First-principles data

## Al5W (P6322), 0.2 at.% excess Al
r2SCAN + transition-state theory with r2SCAN vibrations results
remark: this method missed its lab check on diffusion in compounds; a lower path may exist
Arrhenius activation energy at 300 °C of the net-transport (not tracer) diffusivity of W (along c): 5.24 eV
log10 of the net-transport (not tracer) diffusivity of W in cm²/s at 100 °C (along c): -72.8
log10 of the net-transport (not tracer) diffusivity of W in cm²/s at 300 °C (along c): -48.1
log10 of the net-transport (not tracer) diffusivity of W in cm²/s at 400 °C (along c): -41.3
prefactor of the net-transport (not tracer) diffusivity of W (along c): 0.008 cm²/s
activation volume of the net-transport (not tracer) diffusivity of W (along c): 0.99 atomic volumes